DFT results

1. CsCoCl$_{3}$·2H$_{2}$O(001) (Pcca), outermost layer 2 H, subsurface 2 Cl, from the bulk band edges: HSE06 electron affinity 2.09 eV
2. MnSc2S4 (Fd-3m), (111) surface, ending in half a plane of Sc over Mn and 3 S, from the bulk band edges: HSE06 electron affinity 3.30 eV
3. Ca$_{5}$Cu$_{6}$O$_{12}$(001) (P2/c), outermost layer a half layer of Cu, subsurface O and Ca, from the bulk band edges: r2SCAN electron affinity 4.15 eV
4. antiperovskite Ca3SnO (Pm-3m), (110) surface, ending in half a plane of Ca over CaSnO, from the bulk band edges: HSE06 (remark: The ionisation energy lies outside the usual range, so it may be wrong) electron affinity 1.46 eV